Calculated properties

| compound | system | method | remark | result |
|---|---|---|---|---|
| a-In2O3 | O atom (bonded to 3 In; 2.42 Å from the defect) at interstitial H (charge +1; as a hydroxyl; nearest metals In at 2.5 Å, In at 2.6 Å, In at 2.7 Å, In at 2.8 Å and In at 3.0 Å) | LAK on r²SCAN geometries | such values missed their lab check; a learned potential made the glass | nuclear quadrupole coupling constant C_Q of ¹⁷O 4.78 MHz |
| SiCl2 adsorbate on Cu(111) | - | detailed balance with unit sticking on rev-vdW-DF2 | this method missed its lab check on binding energies | log10 k_des (s⁻¹) at 200 °C -2.8; log10 k_des (s⁻¹) at 300 °C 0.5; log10 k_des (s⁻¹) at 400 °C 2.7 |
| SiO2(101) surface (α-cristobalite) bearing 4.9 OH/nm² as single silanols | reaction O-MoCl4* + N2H4 → O-MoCl3(NHNH2)* + HCl (co-reactant's ligand exchange; following O-H* + MoCl5 → O-MoCl4* + HCl; the grafted Mo is bonded to one O of the surface), 1.63 nm² supercell | transition-state theory on HSE06-D3(BJ)//r²SCAN+rVV10 with a CCSD(T) cluster correction | r2SCAN+rVV10 missed its lab check on barriers; a lower path may exist | common logarithm of the barrier-crossing frequency per free site, in s⁻¹, from the gas at 1 Torr and 400 °C 1.5; log10 k (s⁻¹) for barrier crossing from the adsorbed state, 100 °C -6.4; log10 k (s⁻¹) for barrier crossing from the adsorbed state, 200 °C -2.5; log10 k (s⁻¹) for barrier crossing from the adsorbed state, 300 °C 0.1; log10 k (s⁻¹) for barrier crossing from the adsorbed state, 400 °C 1.9 |
| aqueous cleavage of the P-O bond of PO(OH)2-OSi(OH)3 (a cluster model of phosphosilicate glass) by water (helped by H3PO4) | explicit solvation by 3 further H2O, 1 mol dm⁻³ etchant, by an associative mechanism | r²SCAN-D4/SMD//B3LYP-D4 | this method missed its lab check | Gibbs free energy of the reactant complex relative to the separated reactants at 25 °C -20.2 kJ mol⁻¹; ΔG_TS1 vs. isolated reactants (P–O bond making plus 2 H transfers, T = 25 °C) 84.1 kJ mol⁻¹; ΔG of the adduct intermediate with respect to the separate reactants at 25 °C 73.1 kJ mol⁻¹; G_rel of the second TS (P–O bond rupture with 2 H transfers, 25 °C, isolated reactants = 0) 83.2 kJ mol⁻¹; product-complex free energy at 25 °C, referenced to the free reactants -24.2 kJ mol⁻¹ |
| titanium nitride (TiN) | migration of the Pd_Ti–V_Ti pair, path: the lowest for long-range travel | DFT-r2SCAN | a rival form or path lies close; not checked against measurements | pressure derivative of the migration barrier, dE_m/dP 4.8 Å³; dE_m/dε for in-plane biaxial strain, (001) plane (ε > 0 in tension, min. over orientations) -171 meV/%; highest slope of migration energy vs. tensile biaxial strain in the (001) plane among hop orientations -119 meV/%; minimum strain derivative of the migration barrier over orientations, uniaxial stress along [100] (tensile strain positive) -72 meV/%; largest (most positive) strain coefficient of the migration energy among orientations, under uniaxial tension along [100] -29 meV/% |
| a free-standing (110) film of 6 cation layers cut from anatase (I41/amd) TiO2 | bare | one-shot HSE06 on r²SCAN+rVV10 orbitals and geometries | not checked against measurements; the k-mesh can miss a band edge | ionisation energy (mean of both faces) 8.08 eV |
| reaction Si2Cl6* → 2 SiCl3* on Si-terminated C54-TiSi2(111) | - | RPBE//rev-vdW-DF2 | only an estimate, as no saddle converged; the reactant is unbound in this method, so this means little | energy barrier for the surface reaction from the adsorbed initial state 1.53 eV |
| clean Ru(0001) | recoil ejection of Ru from the surface, kick along the outward normal to the Ru atom, which has 9 Ru-Ru bonds to the surface and is outermost, 0.76 nm² cell at 0 K | r²SCAN molecular dynamics | not checked against measurements | residual outward Ek of escaped Ru (est., E_recoil = 8.643 eV) 0.34 eV; residual outward Ek of escaped Ru (est., E_recoil = 11.59 eV) 3.31 eV |